DFT results

In4Al3As6Sb [Cm], Pb substituting for In (site 1 of 4), 1 in 12 by DFT-PBEsol -> calculated gap between filled and empty levels 0.000 eV
InAlSe2 [R3m] by DFT-HSE06 -> calculated gap between filled and empty levels 0.105 eV
γ-tellurium dioxide, substitutional vanadium impurity at the tellurium site, site fraction 1/8 by DFT-HSE06 -> calculated gap between filled and empty levels 2.979 eV, net spin moment of the cell 1 μB, largest spin moment on one atom 0.995 μB
barium disilicide (BaSi2) [P4332], substitutional nitrogen impurity at the silicon site (N_Si), N doping level: 12.5% by DFT (LDA) -> calculated gap between filled and empty levels 0.000 eV
FrAu2As [P21/m], substitutional tin impurity at the arsenic site (Sn_As), site fraction 1/8 by DFT-HSE06 -> calculated gap between filled and empty levels 0.000 eV
Bi3InSe6 [Cm], substitutional silicon impurity at the bismuth site (Si_Bi) (site 2 of 3), site fraction 1/9 by DFT (LDA) -> calculated gap between filled and empty levels 0.000 eV
Sn2PtSe6 [C2/m], substitutional bismuth impurity at the selenium site (Bi_Se) (next to 1 Pt and 2 Sn), site fraction 1/18 by rev-vdW-DF2 -> calculated gap between filled and empty levels 0.000 eV
hafnium germanate (HfGeO4) [C2/c], substitutional rhodium impurity at the germanium site (Rh_Ge), site fraction 1/4 by M11 -> calculated gap between filled and empty levels 7.858 eV, net spin moment of the cell 1 μB, largest spin moment on one atom 0.779 μB
MgCu2SiS2Se2 [C2], neutral silicon antisite on the magnesium site (Si_Mg), 32-atom supercell by DFT-PBEsol -> calculated gap between filled and empty levels 0.048 eV
CuAu-ordered CuInS2 [P-4m2], Sb substituting for In, 6.25% Sb by PBEsol+D3(BJ) -> calculated gap between filled and empty levels 0.128 eV
In2GaAl3N6 [R3], substitutional carbon impurity at the nitrogen site (C_N) (site 2 of 4), site fraction 1/24 by DD-r2SCANH -> calculated gap between filled and empty levels 1.657 eV, net spin moment of the cell 1 μB, largest spin moment on one atom 0.425 μB
Sc2CrSbO8 [Cmmm] by DD-RSH-CAM -> calculated gap between filled and empty levels 0.884 eV, largest spin moment on one atom 1.694 μB
Cu2CdGeSe2Te2 [C2] by PBE0 -> calculated gap between filled and empty levels 1.370 eV
Cd2SnBr6 [C2/m], neutral tin vacancy defect (Vac_Sn), 36-atom supercell by HSE06+D3(BJ) -> calculated gap between filled and empty levels 1.538 eV
Ba2ZnBi2 [Cmc21], substitutional tellurium impurity at the bismuth site (Te_Bi) (8-fold site), site fraction 1/12 by DFT-r2SCAN -> calculated gap between filled and empty levels 0.000 eV
CdSnGeO5 [C2/c], neutral Sn vacancy, 32-atom cell by DD-PBE0 -> calculated gap between filled and empty levels 0.000 eV, net spin moment of the cell 4 μB, largest spin moment on one atom 0.909 μB
H2CuSeO5 [P-1], substitutional sulfur impurity at the oxygen site (S_O) (site 5 of 5), site fraction 1/20 by DFT-HSE06 -> calculated gap between filled and empty levels 3.089 eV, net spin moment of the cell 4 μB, largest spin moment on one atom 0.805 μB
InAl3As2Sb2 [R3m], neutral Sb-on-Al antisite (next to 1 As and 3 Sb), 32-atom cell by DFT-HSE06 -> calculated gap between filled and empty levels 0.000 eV
In3Ga3As2Sb4 [Cm] by PBEsol+D3(BJ) -> calculated gap between filled and empty levels 0.000 eV
Sn4S3Se4Te [R3m] by optB88-vdW -> calculated gap between filled and empty levels 0.000 eV
ilmenite-type ZnSiO3 [R-3], Au substituting for Si, 1 in 8 by DFT-HSE06 -> calculated gap between filled and empty levels 2.123 eV, net spin moment of the cell 1 μB, largest spin moment on one atom 0.385 μB
Hg4SSe3 [Pmn21] by r2SCAN+D3(BJ) -> calculated gap between filled and empty levels 0.000 eV
stannite Cu2ZnGeSe4 [I-42m], Fe substituting for Cu, 1 in 8 by r2SCAN+rVV10 (remark: doubtful: the moment doesn't fit the electron count, so bands are partly filled on this k-mesh) -> calculated gap between filled and empty levels 0.000 eV
In6GaNAs6 [Cm], neutral indium vacancy defect (Vac_In) (site 5 of 6), 42-atom supercell by DFT-PBEsol -> calculated gap between filled and empty levels 0.000 eV
Si5Ge4Sn [Cm], neutral germanium vacancy defect (Vac_Ge) (next to 1 Ge, 2 Si and 1 Sn), 30-atom supercell by DFT-HSE06 -> calculated gap between filled and empty levels 0.000 eV
24R-SiC [R3m], Se substituting for C (site 7 of 8), 12.5% Se by DFT-HSE06 -> calculated gap between filled and empty levels 0.000 eV
VMn3Te8, neutral V-on-Te antisite (next to 3 Mn) in a sheet, 36-atom cell by HISS (remark: doubtful: the moment doesn't fit the electron count, so bands are partly filled on this k-mesh) -> calculated gap between filled and empty levels 0.000 eV, net spin moment of the cell 37.98 μB, largest spin moment on one atom 4.267 μB
K6Pt3Ge2C16N18 [P1], well-separated dopants by DFT-r2SCAN -> calculated gap between filled and empty levels 0.759 eV
In6Te2Se3S [P3m1], substitutional lead impurity at the indium site (Pb_In) (site 6 of 6), site fraction 1/18 by HSE06+D3(BJ) -> calculated gap between filled and empty levels 0.000 eV
lanthanum tantalate (LaTaO4) [Cmc21], substitutional iridium impurity at the tantalum site (Ir_Ta), site fraction 1/4 by r2SCAN+D3(BJ)-ATM -> calculated gap between filled and empty levels 0.661 eV
Mo4SSe5Te2 [P1], neutral selenium vacancy defect (Vac_Se) (site 3 of 5), 24-atom supercell by DFT (LDA) -> calculated gap between filled and empty levels 0.000 eV
Cd2Zn2S3Te [P3m1], substitutional bismuth impurity at the tellurium site (Bi_Te) (next to 1 Cd and 3 Zn), site fraction 1/6 by DFT-PBEsol -> calculated gap between filled and empty levels 0.000 eV